- Br$_{2}$Ti [#164]: LAK spin moment of Ti 1.59 μB